First-principles data

[HSE06 hybrid DFT] HfCuNi3Zn (space group R3m, #160): softest optical mode frequency at q = 0 (negative if unstable) = 84.52 cm^-1
[r2SCAN meta-GGA] Be4Se3O (space group P-43m, #215), cell parameters taken from Be4S3O (remark: without LO-TO splitting): top zone-centre optical mode = 744 cm^-1